compound & case & functional & remark & result \\
\hline
La on Si's site near the interface of SiO2 on Si(001) (model 3) & 2.0 Å into the amorphous SiO2 from interface 2, at a site bonded to 4 O, Fermi level at the VBM of Si, against double hcp La and Si & r2SCAN meta-GGA & one site in one model; not checked against measurements & formation energy, charge state -1 0.31 eV \\
interstitial O near the HfO$_{2}$/GaN(0001) interface & 5.4 Å into the GaN from interface 2, the N face, (000-1), of GaN against HfO2, bonded to 4 Ga at charge +2, bonded to 2 Ga + 1 N at charge 0, Fermi level at the VBM of GaN, against O2 molecules & HSE06 hybrid DFT & one site in one model; includes a wider rearrangement of the stack; the defect moves or rebonds away from this site; not checked against measurements & formation energy, charge state +2 -1.10 eV; formation energy, charge state +1 0.41 eV \\
substitutional Ga on the Al site near the interface of Al$_{2}$O$_{3}$ on cation-terminated In$_{0.5}$Ga$_{0.5}$As(001) & 6.0 Å into the amorphous Al2O3 from interface 2, the lower cation-terminated (001) face of In0.5Ga0.5As against Al2O3, at a site bonded to 5 O, Fermi level at the VBM of In0.5Ga0.5As, against α-Ga and fcc Al & HSE06 hybrid DFT & one site in one model; a hybrid's energy for a metal is a doubtful reference; not checked against measurements & formation energy, charge state 0 2.93 eV \\
O vacancy near the interface of an amorphous Al$_{2}$O$_{3}$ layer on a MoS$_{2}$ monolayer & Al$_{2}$O$_{3}$ (amorphous), 6.3 Å in from interface 2, site with aluminum coordination 3, μ$_{e}$ at the valence band top of MoS$_{2}$ (monolayer), energy referred to O$_{2}$ molecules & HSE06+D3(BJ) & one site in one model; includes a wider rearrangement of the stack; not converged with the cell's size; not checked against measurements & formation energy, charge state 0 5.57 eV \\